RPBE//r²SCAN+rVV10 gives the reaction N-SiH(NMe2)2* + N2H4 → N-SiH(NMe2)(NHNH2)* + HNMe2 (co-reactant's ligand exchange; following N-H* + SiH(NMe2)3 → N-SiH(NMe2)2* + HNMe2; the grafted Si is bonded to one NH of the surface) on β-Si3N4(0001) with 6.0 NH2 and 6.0 NH per nm² (1.50 nm² cell) (remark: r2SCAN+rVV10 missed its lab check on barriers; a higher saddle may lie on the way) an activation barrier (from the adsorbed state) of 1.71 eV, a transition-state energy (relative to the separated reactants) of 1.76 eV, a reverse barrier (from the adsorbed products) of 1.63 eV and an overall barrier (largest rise from any state to a later one, desorption included) of 1.76 eV.